First-principles data

compound; system; theory; remark; result
ZnO(0001) (wurtzite, hydroxylated, bridging OH 5.6/nm²); full inhibitor layer of aniline (bound by aniline + OH* → C6H6N* + H2O), 1.44 nm² supercell, coverage of 4.9 molecules/nm²; HSE06-D3(BJ)//r2SCAN+rVV10; "r2SCAN+rVV10 missed its lab check on layers' densities and losses; the full layer is unfavourable at 200 °C and 100 Pa"; "total reaction energy of the layer divided by its number of molecules -0.08 eV; reaction energy of putting back the most weakly held molecule 0.33 eV"
one Ru atom on free-standing monolayer 1H-MoS2 with one S vacancy in the upper face; -; r2SCAN+rVV10; this method missed its lab check; "E_sheet + E_free atom − E_sheet+atom at the most stable site 4.86 eV; E_TS (through-sheet penetration, free atom = 0) -0.66 eV; energy relative to bulk Ru at its deepest site 1.81 eV; saddle-point energy for Ru permeation through the sheet, relative to bulk Ru 6.01 eV; energy at the most stable site relative to an adatom on the pristine sheet -2.01 eV; energy change from an adatom on the pristine sheet to the transition state for crossing the sheet 2.19 eV"